First-principles data

formula	space group	case	theory	remark	result
the reaction Al(CH3)2F* → Al(CH3)F* + CH3* on Rh(111)	-	-	harmonic transition-state theory on r2SCAN+rVV10//rev-vdW-DF2	the same calculation in rev-vdW-DF2 missed its lab check on barriers; the slab's lower magnetic state isn't used	log10 k_f(200 °C) in s⁻¹ 12.1; log10 k_f(300 °C) in s⁻¹ 12.2; log10 k_f(400 °C) in s⁻¹ 12.2; log10 of the reverse rate coefficient in s⁻¹ per surface site at 300 °C, for unit coverages of the reacting species 10.4; log10 of the fraction of gas-phase collisions with the surface that lead to reaction at 300 °C 0.0
amidinate ligand loss Al(Me-amd)I2* → AlI2* + Me-amd* on mixed Al/Co-terminated CoAl(110)	-	Me-amd: N,N'-dimethylacetamidinate	RPBE//rev-vdW-DF2	an adsorbate has partly split; close to its periodic image, so may depend on the cell's size; only an estimate, as no saddle converged; further bonds break past the saddle	forward activation barrier from the adsorbed reactant 3.28 eV
amorphous mixed oxide of indium, gallium and zinc in the atomic proportions 2:1:1	-	O atom (bonded to 1 In, 1 Ga and 2 Zn; 2.81 Å from the defect) at an O vacancy holding one H (charge +1; as H on metal; the missing O was bonded to 2 In and 2 Zn; nearest metals Zn at 2.0 Å, In at 2.2 Å, In at 2.2 Å, Zn at 2.5 Å and Zn at 3.5 Å)	r2SCAN meta-GGA	such values missed their lab check; a learned potential made the glass; the sign means little, as η is near 1	¹⁷O quadrupole coupling constant (C_Q) -1.80 MHz; EFG tensor asymmetry 0.94
reaction IrH(PF3)4(g) + 1/2 N2H4(g) → Ir(s) + 4 PF3(g) + NH3(g)	-	-	RPBE//rev-vdW-DF2	this method missed its lab check, putting depositions too far uphill	ΔE_rxn (electronic) 0.72 eV; reaction free energy at 200 °C with each gas at 1 bar -2.15 eV; reaction free energy at 300 °C with each gas at 1 bar -2.70 eV; reaction free energy at 400 °C with each gas at 1 bar -3.24 eV
Ru4Al3B2	P4/mmm	r2SCAN structure	PBEsol + Boltzmann transport with a constant relaxation time	the same calculation in r2SCAN missed its lab check on Hall coefficients for a constant mean free path; the mean Hall coefficient's sign depends on the scattering that is assumed; so anisotropic that a polycrystal's value can lie far from the mean	ordinary Hall coefficient for B ∥ a and ω_cτ ≪ 1 at 295 K (R_H < 0 for electrons) 2.51 ×10⁻¹⁰ m³/C; low-field ordinary R_H (295 K, H ∥ c) 0.907 ×10⁻¹⁰ m³/C; direction-averaged ordinary low-field Hall coefficient R_H at 295 K (negative for electrons) 1.98 ×10⁻¹⁰ m³/C
bare α-Al2O3(0001)	-	surface Al atom (bonded to 3 O, and to S of the adsorbate; 0.3 Å above the adsorbate-free surface's top heavy atom) beside intact adsorbed EtSH, coverage 0.73 per nm²	r2SCAN ΔSCF on r2SCAN+rVV10 geometries	its lab check passed, but had no case like this	Al 2p3/2 BE shift from the substrate signal -0.28 eV; initial-state part of BE(Al 2p3/2) − BE(substrate Al 2p3/2) -0.49 eV; Al 2p3/2 final-state shift vs. the substrate line 0.21 eV
bare Ta(110)	-	etch step XeF2(g) → F (on 3 Ta) + XeF (on 3 Ta) (XeF2 breaking its Xe-F bond), 1.23 nm² cell	rev-vdW-DF2//r2SCAN+rVV10	not checked against measurements	E(product) − E(separated reactants) -4.14 eV
gaseous RhBr	-	-	PBE0-D3(BJ)	spin-orbit coupling is treated only roughly	E(BS singlet) − E(triplet) 30.0 kJ/mol
adsorbed W(CO)6 on TMS-capped α-cristobalite SiO2(101), 2.4 O-TMS/nm² and 2.4 OH/nm²	-	molecular adsorbate, areal density 0.61 nm⁻²	r2SCAN+rVV10	one of several forms of this termination	minimum non-bonding separation of adsorbate O from surface H 2.65 angstrom
Σ39 (752)[-111] symmetric tilt grain boundary in CsCl-type NiAl	-	-	r2SCAN meta-GGA	not checked against measurements	γ_GB 1.225 J m-2; V_exc per unit area 0.26 angstrom
HfO2 in the tetragonal P42/nmc phase with 12.5% yttrium and 12.5% tantalum substitution on the cation sublattice	-	σ = 0, single SQS configuration, Hf24Y4Ta4O64	r2SCAN+rVV10	not checked against measurements; the tetragonal cell is distorted, and is tetragonal only on average	calculated VBM–CBM gap (counting any defect levels) 4.3 eV
gas-phase DEA channel V(NH2)2 + e⁻ → V(NH2) + NH2⁻	-	-	B2GP-PLYP-D3(BJ)//ωB97X-D3(BJ)	not checked against measurements	thermodynamic energy threshold E_thr at 0 K 3.12 eV